DFT results

vitreous As2Se3, reaction As-As + HCl → As-Cl + H-As of one molecule with one As-As bond, at one 2.53 Å bond picked for a low product, with the attacked As bonded to 2 Se and 1 As, and the leaving As to 1 Se and 2 As at angles of 85° and 95° to the bond by transition-state theory on r²SCAN+rVV10 (remark: not checked against measurements; a learned potential made the glass; no tunnelling or back reaction) => pre-exponential factor including the ZPE term at 900 °C (log10 of the value in s⁻¹) 13.7
gas-phase OA reaction Ru(cod)(CO)2 + CH3OH ⟶ RuH(CH3O)(cod)(CO)2, cod: 1,5-cyclooctadiene by transition-state theory with Eckart tunneling on PBE0-D3(BJ)//ωB97X-D3(BJ) (remark: the same calculation in ωB97M-V missed its lab check on rates; may be far slower at low pressure) => log10 of the bimolecular rate constant in cm³/(molecule·s) at 100 °C (high-pressure limit) -25.1, log10 of the bimolecular rate constant in cm³/(molecule·s) at 200 °C (high-pressure limit) -23.1, log10 of the bimolecular rate constant in cm³/(molecule·s) at 300 °C (high-pressure limit) -21.8, log10 of the bimolecular rate constant in cm³/(molecule·s) at 400 °C (high-pressure limit) -20.8
breaking of the germanium–oxygen bond of Ge(OH)3-OSiH3, a cluster mimicking the oxide formed from SiGe, by the F⁻ ion in water, microsolvated with 1 extra H2O, 1 mol·L⁻¹ etchant, associative (via adduct) by PBE0-D3(BJ)/SMD//B3LYP-D4 (remark: this method missed its lab check; with so few waters the barrier may be far off) => Gibbs free energy barrier at 25 °C (largest rise from the reactants or any preceding minimum) 50.7 kJ mol⁻¹, base-10 logarithm of the per-bond Eyring rate in s⁻¹ at 25 °C and an etchant concentration of 1 mol L⁻¹ 3.9
zinc-blende GaAs, O substitutional on As complexed with a Si substitutional on As, charge -1, spin 1/2, about C1 symmetry, nucleus: As with 4 Ga at 2.44 to 2.47 Å, 2.47 Å from the atom with the most spin by PBEsol on HSE06 geometries (remark: this charge is never the stable one; the isotropic part lacks core polarization; in a test radical the isotropic part was over 25% off the all-electron value) => isotropic hyperfine coupling to arsenic-75 79.9 MHz, axial hyperfine interaction parameter b for ⁷⁵As (where A∥ = a + 2b) 12.2 MHz